First-principles data

Calculations on 4H-Si (P63/mmc) (+3% biaxial strain in the (11-20) plane) with PBEsol yield a lattice strain perpendicular to the (11-20) planes of -1.346 %.